h-magnesium oxide (space group P6$_{3}$/mmc), (10$\bar{1}$0) slab, thickness t = 12.1 Å by RPBE => electron affinity (EA) 1.93 eV; vs lab value: MgO (Fm-3m): electron affinity = 0.85 eV
SnSSe (space group C2/m), sheet, 3 layers by optB86b-vdW => electron affinity (EA) 5.47 eV
sphalerite-type cadmium selenide, (110) slab, thickness t = 10.8 Å by LDA => electron affinity (EA) 4.62 eV; vs lab value: CdSe (P63mc): electron affinity = 4.95 eV (approximate value)
AlInO3 (space group P63/mmc), (10-10) surface, 8.5 Å film by PBE => electron affinity (EA) 4.40 eV
β-tin nitride (space group P6$_{3}$/m), (0001) slab, thickness t = 8.6 Å by HSE06 => electron affinity (EA) 5.42 eV
As1 Mg1 Na1 (space group P4/nmm), (100) slab, thickness t = 10.9 Å by HSE06@PBE => electron affinity (EA) 3.22 eV
SnO2 (space group P3121), (0001) surface, 6.3 Å film by r²SCAN => electron affinity (EA) 6.31 eV; vs lab value: SnO2 (P42/mnm): electron affinity = 4.8 eV
Co1 Si1 V1 (space group F$\bar{4}$3m), (110) slab, thickness t = 9.6 Å by PBE => electron affinity (EA) 4.41 eV
ordered Sn$_{0.5}$Ge$_{0.5}$Se (space group Pmc2$_{1}$), 2D slab, 1L by rev-vdW-DF2 (remark: doubtful) => electron affinity (EA) 3.45 eV
C1 Pb1 S1 Si1 (space group R3m), 2D slab, 2 monolayers by revPBE+D3(BJ)+SOC (remark: doubtful) => electron affinity (EA) 3.70 eV
Al1 B1 N2 (space group P3m1), (11$\bar{2}$0) slab, thickness t = 7.1 Å by WC => electron affinity (EA) 2.49 eV
Na1 Nb1 O2 (space group P6$_{3}$/mmc), (11$\bar{2}$0) slab, thickness t = 4.5 Å by PBE => electron affinity (EA) 2.68 eV